At the PET-OMat-S (machine-learned potential) level, TaIrRhZn in I-4m2, #119 (-0.75% [001] uniaxial strain) (remark: without LO-TO splitting) shows a highest optical phonon frequency at Γ of 192 1/cm.
According to MACE-MPA-0 (machine-learned potential), MnHfO3 in R-3, #148 has a polycrystalline shear modulus in the Voigt-Reuss-Hill approximation of 48.06 GPa, a VRH-averaged elastic modulus E of 130.8 GPa, a Poisson's ratio (Hill) of 0.360, an isotropic aggregate V_P of 5.489 km/s, a polycrystalline transverse sound velocity of 2.566 km/s and a θ_D^el of 367.6 K.
According to r2SCAN, CdZn4SSe4 in I-4m2, #119 has an average electron effective mass of 0.13 m₀.
According to r2SCAN+rVV10, ZrRuFeSn in F-43m, #216 (+2.4% [110] uniaxial strain) (remark: doubtful: the gap is so narrow that the bands may be crossed or inverted) has a calculated minimum direct energy gap of 0.158 eV.
At the N12 level, W2NbCN2 in Imm2 shows a ΔH_f of -0.35 eV atom⁻¹.
According to PBE0, Li4ZnAs2 in R-3m, #166 has a calculated minimum direct energy gap of 2.827 eV.
According to PET-OMat-S+D3(BJ) (machine-learned potential), half-Heusler NbFeBi in F-43m (remark: without LO-TO splitting) has a highest optical phonon frequency at Γ of 258 1/cm.
At the HSE06 level, K2PbSeSO8 in R3m, #160 shows a ρ of 4.449 g/cm3, a mean nearest-neighbour distance of 1.811 Å, a cell parameter a of 5.659 Å, an average bond length from S to its 4 closest atoms of 1.481 Å and an average bond length from Se to its 4 closest atoms of 1.638 Å.
According to r2SCAN, ZrVAl2 in I4/mmm, #139 has a ρ of 4.880 g/cm3, a mean nearest-neighbour distance of 2.856 Å, a cell parameter a of 4.039 Å, a cell length c of 8.181 Å and a mean distance between the zirconium site and the 12 closest atoms of 2.868 Å.
According to rev-vdW-DF2, TiPdGe in P-62m, #189 has a mean density of states in a window of roughly ±0.2 eV centred on E_F of 0.537 states/eV per atom.
At the HSE06 level, Co2NiAl3 in P4/mmm, #123 (remark: without LO-TO splitting) shows a highest optical phonon frequency at Γ of 428 1/cm.
At the r2SCAN+D3(BJ)+SOC level, CdTlF6 in P-1, #2 (remark: doubtful: it includes the strain energy of another functional's geometry) shows a ΔH_f of -1.81 eV atom⁻¹.